r²SCAN+DMFT at 600 K with a fixed double counting gives Mn3Al2C [P4132] (double counting: fixed, bands: r2scan, kelvin: 600) a magnetic-ion contribution to the states at the poorer edge of the DMFT gap (0 if there is no gap or a wide band sets it) of 0.00 %.

r²SCAN+DMFT at 600 K with J = 0.44 eV predicts that Ac₂CoN₂ [I4/mmm, tetragonal] (j: 0.44, double counting: following, bands: r2scan, kelvin: 600) has a magnetic-ion contribution to the states at the poorer edge of the DMFT gap (0 if there is no gap or a wide band sets it) of 0.00 %.

r²SCAN+DMFT at 600 K gives CuSiO3 [Pmma] (double counting: following, bands: r2scan, kelvin: 600) a magnetic-ion contribution to the states at the poorer edge of the DMFT gap (0 if there is no gap or a wide band sets it) of 51 %.

r²SCAN+DMFT at 600 K with a fixed double counting predicts that Co₄Rh₇Zn₂Ga₆Ge [P4/mmm, tetragonal] (double counting: fixed, bands: r2scan, kelvin: 600) has a magnetic-ion contribution to the states at the poorer edge of the DMFT gap (0 if there is no gap or a wide band sets it) of 0.00 %.